First-principles data

loss of one Br atom from adsorbed SiHBr₃ to the Mo(110) surface, leaving SiHBr₂* and Br* by RPBE//rev-vdW-DF2 (remark: it probably has a faster way to split) => apparent activation barrier, referenced to the gas-phase reactant 0.34 eV
the reaction SiH3OC(CH3)(CHC(CH3)(O))* → acac* + SiH3* on Ru(0001), acac: acetylacetonate by rev-vdW-DF2 (remark: this method missed its lab check; it probably has a faster way to split; only an estimate, as no saddle converged; a reactant or product has no intact minimum) => apparent activation barrier, referenced to the gas-phase reactant -3.22 eV